Computed values

The (100) surface of Cu2CdSiS4 (I-42m) (5.4 Å film) was studied in GGA-PBEsol, where its E_vac − E_CBM equals 4.62 eV.